{"formula": "an O vacancy near the interface of amorphous SiO2 on amorphous InGaZnO4 (model 2)", "case": "2.1 Å into the amorphous InGaZnO4 from interface 2, at a site bonded to 1 Ga + 2 In + 1 Zn", "xc": "HSE06 hybrid DFT", "remark": "one site in one model; one charge is only metastable; not converged with the cell's size; a charge may be bound only by the small cell; a lower structure may be missing; this method missed its lab check", "(+2/+1) charge transition level above the VBM of amorphous InGaZnO4 [eV]": 4.22, "thermodynamic transition level (+2/+1), energy below the conduction band minimum of amorphous InGaZnO4 [eV]": -1.60, "(+2/+1) charge transition level above the VBM of amorphous SiO2 [eV]": 4.96, "thermodynamic transition level (+2/+1), energy below the conduction band minimum of amorphous SiO2 [eV]": 2.51}
{"formula": "H_i near the a-Al2O3/a-InGaZnO4 interface", "case": "site in a-InGaZnO4 at 1.7 Å from interface no. 1, bound to 1 O in the +1 state and to 2 In in the -1 state", "xc": "TASK", "remark": "one site in one model; the glass itself may hold the carrier; its depth differs with its charge; the same calculation in HSE06 missed its lab check", "(+1/-1) charge transition level above the VBM of amorphous InGaZnO4 [eV]": 2.19}